Computed values

Pb-substituted 3C-SiC (F-43m, 1.56% of the C sublattice, dopant concentration 7.6×10²⁰ cm⁻³), periodic array of neutral dopants, at the undoped r2SCAN lattice, no spin-orbit coupling; TASK on r2SCAN geometries (remark: not checked against measurements); calculated mean energy of the second-lowest impurity band in the gap relative to the VBM: 1.24 eV; calculated lower band edge of the next-to-lowest impurity band in the gap, above EV: 1.06 eV; calculated E_top of the second-lowest in-gap impurity band − E_VBM: 1.43 eV; band filling of the second-lowest impurity band inside the gap: 100 %; fraction of the second-lowest impurity band in the gap localized on Pb: 32 %; projection onto Pb's neighbours of the second-lowest in-gap impurity band: 20 %
MgZnO2 (Pmc21) with Zr on 12.5% of the Mg sites (2.6×10²¹ cm⁻³), ordered alloy, periodic array of neutral dopants, at the undoped r2SCAN lattice, site symmetry m, no spin-orbit coupling; HSE06 on r2SCAN geometries (remark: not checked against measurements; the host is distorted throughout the cell; another form is close in energy, and other methods may prefer it); calculated mean energy of the second-lowest impurity band in the gap relative to the VBM: 3.67 eV; calculated lower band edge of the next-to-lowest impurity band in the gap, above EV: 2.98 eV; calculated E_top of the second-lowest in-gap impurity band − E_VBM: 3.84 eV; band filling of the second-lowest impurity band inside the gap: 100 %; fraction of the second-lowest impurity band in the gap localized on Zr: 12 %; projection onto Zr's neighbours of the second-lowest in-gap impurity band: 18 %
Sn_Zn-doped MgZnO₂ (Pmc21) at 6.25% site fraction, 1.3×10²¹ Sn/cm³, ordered alloy, periodic array of neutral dopants, at the undoped r2SCAN lattice, no spin-orbit coupling; TASK on r2SCAN geometries (remark: not checked against measurements); calculated mean energy of the second-lowest impurity band in the gap relative to the VBM: 1.77 eV; calculated lower band edge of the next-to-lowest impurity band in the gap, above EV: 1.65 eV; calculated E_top of the second-lowest in-gap impurity band − E_VBM: 1.81 eV; band filling of the second-lowest impurity band inside the gap: 100 %; fraction of the second-lowest impurity band in the gap localized on Sn: 27 %; projection onto Sn's neighbours of the second-lowest in-gap impurity band: 54 %